Computed values

| compound | space group | system | experiment | method | remark | result |
|---|---|---|---|---|---|---|
| Ag2MgSe4Sn | #121 | -0.5% equibiaxial strain in (100) | - | HSE06 | - | calculated E_g^dir 1.048 eV; strain energy E_s 0.173 meV atom⁻¹; avg. in-plane stress (+ = tension) -0.199 GPa |
| BrCl2Cu2HgI | #1 | +0.8% equibiaxial strain in (001) | - | HSE06 | - | calculated E_g^dir 1.765 eV; strain energy E_s 0.249 meV atom⁻¹; avg. in-plane stress (+ = tension) 0.175 GPa |
| CdCl6InRb | #149 | - | - | PBEsol0+SOC | - | calculated E_g^dir 5.641 eV |
| chalcopyrite AIS | #122 | - | band gap = 1.9 eV (chalcopyrite) | AM05 | - | calculated E_g^dir 0.571 eV |
| Rb2S4ScY | #164 | - | - | evGW@r²SCAN | - | calculated E_g^dir 5.216 eV |
| Mg2STe | #156 | external pressure of 2 GPa | - | PBE0 | - | calculated E_g^dir 3.106 eV |
| Mg2S3Te2Zn3 | #160 | +1% strain applied along the [1-100] axis | - | CAM-B3LYP | doubtful: the k-mesh, or the interpolation on it, may be too coarse | calculated E_g^dir 4.873 eV |
| Ge5SSe3Te | #160 | +0.5% equibiaxial strain in (0001) | - | LDA | doubtful: it relaxed to a cell whose proportions differ from the given one's by over 8% | calculated E_g^dir 0.355 eV |
| AsBSi2 | #122 | +0.75% equibiaxial strain in (001) | - | GW (G0W0@HSE06) | - | calculated E_g^dir 0.761 eV |
| TlSb2O4Br | P4/mmm | - | - | evGW0@r²SCAN | - | calculated E_g^dir 2.748 eV; median photon energy of the optical transitions 6.509 eV |
| H5IrSr2 | #107 | +1.2% strain applied along the [001] axis | - | DD-RSH-CAM | - | calculated E_g^dir 1.648 eV |
| orthorhombic Sb2Se3 | Pnma | -3% biaxial strain in the (100) plane | unstrained Sb2Se3 (Pnma): smallest direct gap = 1.22 eV | HSE06+D3 | - | calculated E_g^dir 1.337 eV; strain energy E_s 11.31 meV atom⁻¹; avg. in-plane stress (+ = tension) -2.152 GPa |
| ZrSeTe | C2/m | +0.8% uniaxial strain along [100] | - | HSE06 | doubtful | calculated E_g^dir 0.436 eV |
| Al3As2P | #119 | external pressure of 2 GPa | - | HSEsol | - | calculated E_g^dir 2.420 eV |
| BaCaS2 | #166 | - | - | TASK | - | calculated E_g^dir 3.967 eV |
| Ga2In2SSe3 | #6 | - | - | r²SCAN+D4 | - | calculated E_g^dir 1.134 eV |